a Fe₃Ir(100) slab in Pmmn, no. 59 (d_slab = 8.0 Å) was studied in r2SCAN meta-GGA, where its net moment equals 2.47 μB per atom. A Sb atom occupying a Sn lattice site (Sb_Sn) in Sr₄HgSn₂ in R-3m, no. 166 (1 of 8 replaced) was studied in r2SCAN+rVV10 (remark: doubtful), where its net spin moment of the cell equals 1 μB. Sr₃LiPd₃ in Cmcm, no. 63 was studied in HSE06 hybrid DFT, where its energy of formation equals -0.63 eV per atom. Within DFT (PBEsol), MnCo₄Ge₆ in I-42m, no. 121 is found to have a bulk modulus of 149 GPa. A neutral Hf antisite on the Rh site (Hf_Rh) in Hf₃Rh₂CuGaAl₂ in Cm, no. 8 (27-atom simulation cell) was studied in DFT (PBEsol), where its density of states within about 0.4 eV of the Fermi level equals 0.483 states/eV per atom. Zr substituting for Ti in TiV in P4/nmm (1 in 16) was studied in r2SCAN meta-GGA, where its substitution energy equals 0.20 eV. a Rb₂AuCuTe₂(100) slab in C2/m, no. 12 (d_slab = 8.0 Å) was studied in HISS+SOC, where its computed smallest direct gap equals 2.292 eV. Within r2SCAN+D3(BJ)-ATM, CdHgTe₂ in I-42d, no. 122 is found to have a volume of 34.9 Å³ per atom. Within r2SCAN meta-GGA, a neutral Se antisite on the Te site (Se_Te) in Pb₄SSe₂Te in R3m, no. 160 (vs. pure elements, 32 atoms/cell) is found to have a defect formation energy of -0.33 eV. Cd substituting for Pt in Pt2Si3 in P63/mmc (1 in 12) was studied in r2SCAN meta-GGA, where its density of states within about 0.4 eV of the Fermi level equals 0.262 states/eV per atom. A (110) film of Ba2MgAu (about 8 Å thick (on the ordered crystal's own axes), with Ag for the outermost Au) was studied in DFT-LDA, where its work function equals 2.71 eV. Within DFT (PBEsol), K₂MgCoH₆ in P-3m1, no. 164 is found to have an elastic constant C33 of 113.0 GPa, an elastic constant C44 of 10.81 GPa, a Poisson's ratio (Hill average) of 0.217, a longitudinal speed of sound in a polycrystal of 4.627 km/s, a transverse speed of sound in a polycrystal of 2.781 km/s and an elastic Debye temperature of 382.7 K. A Cu atom occupying an Ag lattice site (Cu_Ag) (6-fold site) in disilver sulfide (Ag₂S) in Cmcm, no. 63 (1 of 16 replaced) was studied in r2SCAN+rVV10, where its substitution energy equals -0.05 eV. Within DFT (PBEsol), a Ba₂Ir₃O₈(110) slab in C2/m, no. 12 (d_slab = 16.7 Å) is found to have a surface energy of 0.80 J/m². Within r2SCAN meta-GGA, AgInSn₃ in C2/m, no. 12 is found to have a lattice constant a of 10.28 Å, a lattice constant b of 8.758 Å, a lattice constant c of 6.387 Å, a density of 7.314 g/cm³, a mean distance to the nearest neighbour of 2.966 Å and a β of the conventional cell of 114.0 °. Within optB88-vdW, a LiBa₂RuO₆(110) slab in Fm-3m, no. 225 (d_slab = 5.6 Å) is found to have a density of states within about 0.2 eV of the Fermi level of 0.330 states/eV per atom, a spin polarisation near the Fermi level of 65.06 % and a largest spin moment on one atom of 0.540 μB.